Computed values

Calculations on BiGaSe3 [Ama2, #40] with r2SCAN+D4 yield a volume of 29.2 Å³/atom.
Calculations on the (111) facet of GaHf4Ni [P4/mcc, #124] with r2SCAN meta-GGA yield a work function of 3.77 eV.
Calculations on BFe6Ge2 [P-62m, #189] with r2SCAN meta-GGA yield a volume of 11.4 Å³/atom.
With the study of doping limits (r2SCAN+rVV10, against HSE06's band edges), we obtain for Bi3S6Y [P21/m, #11] a n-type doping limit below the conduction-band bottom of 0.32 eV.
Calculations on the (114) facet of BPSi2 [I212121, #24] with r2SCAN meta-GGA yield a surface energy of 1.58 J/m2.
With r2SCAN meta-GGA, we obtain for Al4Fe3Tc2 [P-3m1, #164] a density of 6.55 g/cm³, an energy above competing phases of 127 meV/atom, a cohesive energy of 4.79 eV/atom and a states at Fermi level of 0.53 per eV per atom.
With r2SCAN+rVV10, we obtain for AlCOSc [R-3m, #166] a formation energy of -1.95 eV/atom.
With r2SCAN meta-GGA, we obtain for the (113) facet of CN2Ti6 [P42/mnm, #136] a surface energy of 2.62 J/m2.
Calculations on As2S2Se [P21/c, #14] with r2SCAN+rVV10 yield a bulk modulus of 21 GPa.
With HSE06 hybrid DFT, we obtain for AsBi7O48Ru16 [Cm, #8] a calculated band gap of 0.66 eV.
With r2SCAN meta-GGA, we obtain for NaPd2S3 [P-3m1, #164] a volume of 20.4 Å³/atom.
Calculations on Li2GeTe3 [Imm2] with HSE06 hybrid DFT yield a calculated band gap of 0.61 eV.
Calculations on Pd incorporated on the Ga sublattice in β-gallium oxide with the study of a defect (r2SCAN, against HSE06's band edges) yield a defect's formation energy in mid-gap, under the growth that favours it of 0.71 eV.
Calculations on Al2Mg2Se5 [P-3m1, #164] with r2SCAN+U, scaled to measurement yield an energy of Mn²⁺'s emission from r2SCAN+U of 1.74 eV.
Calculations on Fe3Hf2Tc [P63/mmc, #194] with r2SCAN meta-GGA yield a magnetic moment of 0.00 μB/atom.
With r2SCAN+D3, we obtain for AsSe4Te [C2/m, #12] a formation energy of 0.01 eV/atom.